Simulation summary

Cr<sub>4</sub>Cu<sub>2</sub>CN (Pmm2, orthorhombic), under uniaxial strain of -0.75% in the [001] direction by PBEsol -> longest distance from C to its first shell of neighbours 1.968 Å, mean transverse strain 0.152 %
TaVP2O10 (P4mm) by r2SCAN -> median energy of the optical transitions 6.704 eV
Rb<sub>2</sub>CaBr<sub>2</sub>I<sub>2</sub> (I4/mmm, tetragonal) by r2SCAN -> formation energy -2.11 eV per atom
magnesium manganese selenide MgMnSe<sub>2</sub> (P4/mmm, tetragonal), under 10 GPa by PBEsol (remark: not the ground state) -> computed band gap 0.00 eV
intermetallic Ag<sub>2</sub>CuIn (P3m1, trigonal), under 8 GPa by PBEsol -> volume 15.8 Å³ per atom
sodium lithium cobalt hydride Na<sub>2</sub>LiCoH<sub>6</sub> (P-3m1, trigonal) by LDA -> shear modulus (Hill average) 17.91 GPa, Young's modulus (Hill average) 43.22 GPa, elastic constant C11 63.52 GPa, elastic constant C12 13.91 GPa, elastic constant C13 -3.25 GPa
Ni5PbGe (P4/mmm), on the lattice of Pt5PbGe by HSE06 -> density of states within about 0.2 eV of the Fermi level 0.223 states/eV per atom, shear modulus (Hill average) 23.93 GPa, Young's modulus (Hill average) 55.80 GPa, elastic constant C11 66.01 GPa, elastic constant C12 27.54 GPa, elastic constant C13 6.68 GPa
intermetallic Co<sub>3</sub>Sn<sub>2</sub> (P4/mmm, tetragonal), in the Co<sub>3</sub>Ga<sub>2</sub> lattice by PBEsol+DMFT -> largest lasting moment of a d shell in the paramagnet 1.086 μB, largest instantaneous moment of a d shell 1.614 μB, mass enhancement of the quasiparticles 2.480